First-principles data

pseudomorphic tantalum on zirconium (0001) by rev-vdW-DF2 (remark: the same calculation in r2SCAN+rVV10 missed its lab check on wetting; a layer relaxed to another structure in this method) -> energy per atom to add monolayer 1 from the unstrained bulk metal (negative if it wets) 0.96 eV, energy per atom to add monolayer 2 from the unstrained bulk metal 0.13 eV, energy per atom to add monolayer 3 from the unstrained bulk metal 0.31 eV, change in surface energy from the first monolayer, against the bulk metal 1.74 J/m², binding energy per atom of the first monolayer against free atoms (positive if bound) 7.29 eV, energy per atom to bury the first monolayer under the substrate's top layer -0.51 eV
pseudomorphic nickel on silver (110) by r²SCAN+rVV10 (remark: this method missed its lab check on wetting) -> energy per atom to add monolayer 1 from the unstrained bulk metal (negative if it wets) 1.23 eV, change in surface energy from the first monolayer, against the bulk metal 1.68 J/m², binding energy per atom of the first monolayer against free atoms (positive if bound) 3.61 eV, energy per atom to bury the first monolayer under the substrate's top layer -0.14 eV
pseudomorphic Fe on Zn(0001) by RPBE (remark: the same calculation in r2SCAN+rVV10 missed its lab check on wetting) -> energy per atom to add monolayer 1 from the unstrained bulk metal (negative if it wets) 0.94 eV, energy per atom to add monolayer 2 from the unstrained bulk metal -0.02 eV, energy per atom to add monolayer 3 from the unstrained bulk metal 0.12 eV, change in surface energy from the first monolayer, against the bulk metal 2.43 J/m², binding energy per atom of the first monolayer against free atoms (positive if bound) 3.33 eV, energy per atom to bury the first monolayer under the substrate's top layer -0.63 eV